* Y2Pt4InAl, (10-10) film, about 8 Å thick: HSE06 theoretical band gap Eg 0.00 eV
* monoclinic ordered Hf0.5Ti0.5O2 (space group P21, no. 4), neutral vacancy on the hafnium sublattice (V_Hf), relative to the pure elements, supercell of 24 atoms: SevenNet-l3i5 (machine-learned potential) defect formation energy 14.65 eV
* rhombohedral Nb3ZrC3 (space group R3m, no. 160), neutral vacancy on the niobium sublattice (V_Nb) (site 2 of 3), 28-atom supercell: r2SCAN mean outward relaxation of the nearest neighbours around the defect -0.006 Å, maximum host-atom displacement Δr_max 0.117 Å
* tetragonal VNb8 (space group I4/mmm, no. 139): PBEsol bulk elastic modulus 182 GPa
* triclinic AgC4NH3I (space group P-1, no. 2), neutral vacancy on the iodine sublattice (V_I), relative to the pure elements, supercell of 60 atoms: LDA (remark: doubtful: it includes the strain energy of another functional's geometry) defect formation energy 2.78 eV
* CaC2-III, boron-for-carbon substitution (B_C) (5-fold site), sublattice concentration 1/16: LDA (remark: doubtful: it includes the strain energy of another functional's geometry) substitution energy E_sub 2.49 eV
* tetragonal Pb4GeTe5(100) surface (space group I4, no. 79), slab thickness = 15.0 Å: r2SCAN theoretical band gap Eg 1.24 eV
* tetragonal Al5NiMo2 (space group P4/mmm, no. 123), tungsten-for-molybdenum substitution (W_Mo) (next to 12 Al), sublattice concentration 1/8: PBEsol+DMFT largest long-lived d-shell local moment in the paramagnetic state 0.378 μB, largest unscreened (instantaneous) d-shell local moment 1.701 μB
* K2PdS2 (space group Immm), (100) surface, 10.8 Å film: r2SCAN+D3(BJ) theoretical band gap Eg 0.34 eV
* tetragonal ScY2Mg3(110) surface (space group P4/mmm, no. 123), slab thickness = 7.8 Å: HSE06 (remark: doubtful: it includes the strain energy of another functional's geometry) specific surface energy 1.05 J m-2
* cubic SnOsNbLi(110) surface (space group F-43m, no. 216), slab thickness = 8.9 Å: rev-vdW-DF2 workfunction 4.15 eV
* trigonal Al3Cu2 (space group P-3m1, no. 164), cadmium-for-aluminum substitution (Cd_Al) (11-fold site), sublattice concentration 1/18: TASK electronic density of states near the Fermi level (within about 0.4 eV) 0.210 states/eV per atom
* orthorhombic Pd4HfScSi2 (space group Amm2, no. 38): LDA electronic density of states near the Fermi level (within about 0.4 eV) 0.492 states/eV per atom
* trigonal CuAg8 (space group P-31m, no. 162): MEAM (force field) C44 31.12 GPa, ν_VRH 0.361, longitudinal wave speed cL in a polycrystal 3.936 km/s, S-wave velocity of the polycrystalline material 1.835 km/s, Debye temperature from elastic wave velocities 242.8 K
* orthorhombic WV(100) surface (space group Cmmm, no. 65), slab thickness = 4.6 Å: HSE06 theoretical band gap Eg 0.00 eV
* rhombohedral Ge4SSeTe2 (space group R3m, no. 160), phosphorus-for-tellurium substitution (P_Te) (site 1 of 2), sublattice concentration 1/8: r2SCAN cell parameter a 3.965 Å, lattice parameter c 43.10 Å, average bond length at the dopant site (6 nearest neighbors) 2.807 Å, change in average atomic volume -2.615 %
* Sr2LuBiO6 (space group P21/c), (010) surface, 11.9 Å film: HSE06 specific surface energy 1.18 J m-2
* monoclinic Mo2V3TiHf (space group C2/m, no. 12): PBEsol electronic density of states near the Fermi level (within about 0.4 eV) 1.339 states/eV per atom, E_mix (ref. Ti2V3Mo2 and Hf2V3Mo2, both R-3m) 4.582 meV atom⁻¹
* orthorhombic HgBeS2(100) surface (space group Pna21, no. 33), slab thickness = 16.0 Å: PBEsol theoretical band gap Eg 1.71 eV
* tetragonal CuPd2Fe (space group I4/mmm, no. 139): TASK total magnetic moment per atom 1.00 μ_B/atom
* Au5Cu4 (space group I4/mmm), (001) surface, 3.6 Å film: PBEsol workfunction 4.95 eV
* ZrNi2Sn (space group P63/mmc): MACE-MPA-0 (machine-learned potential) lowest ω_opt(Γ) (< 0 if imaginary) 94.26 cm^-1
* monoclinic MoWSSe3 (space group P21/m, no. 11), 2D form, 4 monolayers: r2SCAN+D3(BJ)-ATM theoretical smallest direct gap 1.563 eV
* monoclinic CoCaTeO5(110) surface (space group C2/c, no. 15), slab thickness = 10.1 Å: PBEsol ionization potential 4.45 eV